Simulation summary

BEEF-vdW predicts that a neutral titanium monovacancy (site 3 of 4) in Ti3Te5 (No. 2) (Te-rich environment, 32 atoms per supercell) (remark: doubtful: it includes the strain energy of another functional's geometry) has an E_f of 0.27 eV.
r2SCAN+SOC predicts that a neutral copper monovacancy (6-fold site) in Cu7BiO12 (No. 204) (40-atom supercell, elemental reference states) (remark: doubtful: it includes the strain energy of another functional's geometry) has an E_f of 3.53 eV.
HSE06 gives neutral antimony on the silver site in RbK3Ag2Sb2 (No. 6) (32-atom supercell, elemental reference states) (remark: doubtful: it includes the strain energy of another functional's geometry) an E_f of 1.14 eV.
HSE06 gives a neutral Pd vacancy (site 1 of 4) in Sr3YPd8 (Cm) (36-atom cell, from the pure elements) (remark: doubtful: it includes the strain energy of another functional's geometry) an E_f of 1.97 eV.
r2SCAN gives neutral zinc on the chromium site in ScZnCrO4 (No. 74) (28-atom supercell, elemental reference states) an E_f of 3.13 eV.
r2SCAN gives a neutral palladium monovacancy (11-fold site) in ScPd5S (No. 123) (28-atom supercell, elemental reference states) an E_f of 1.01 eV.
PBEsol+D3(BJ)-ATM predicts that a neutral bismuth monovacancy in UBiTe (No. 129) (24-atom supercell, elemental reference states) (remark: doubtful: it includes the strain energy of another functional's geometry) has an E_f of 0.80 eV.
PBEsol predicts that a neutral Y-on-In antisite in Y3RhPd2In2Sn (Cm) (27-atom cell, from the pure elements) has an E_f of 0.49 eV.
MACE-MPA-0 (machine-learned potential) predicts that a neutral Cd vacancy (site 3 of 3) in Cd3ZnSe2Te2 (Pm) (32-atom cell, from the pure elements) has an E_f of 1.73 eV.
r2SCAN-L gives neutral iridium on the magnesium site in MgIrRhAl (No. 216) (32-atom supercell, elemental reference states) (remark: doubtful: it includes the strain energy of another functional's geometry) an E_f of 2.09 eV.
r2SCAN predicts that a neutral O interstitial in La2AgSi3 (P-6m2) (24-atom cell, from the pure elements) has an E_f of -3.85 eV.
r2SCAN+rVV10 gives a neutral palladium monovacancy (11-fold site) in Pd5SnSe (No. 123) (28-atom supercell, elemental reference states) an E_f of 0.52 eV.